- rearranged form of amorphous Al2O3 with OH, then modified (added HCl: 0.9 per nm²), recoil ejection of Cl from the surface, kick along the outward normal to the Cl atom, which has 1 Cl-Al bond to the surface and lies 0.34 Å below the highest atom, 1.11 nm² cell at 0 K, one trajectory after a recoil of 6.255 eV: r2SCAN molecular dynamics (remark: a learned potential made the glass) force pulling the Cl back (at 8.8 fs) 2.20 eV/Å, force pulling the Cl back (at 19.3 fs) 1.93 eV/Å, force pulling the Cl back (at 29.8 fs) 1.41 eV/Å, force pulling the Cl back (at 41.8 fs) 0.99 eV/Å, force pulling the Cl back (at 55.3 fs) 0.65 eV/Å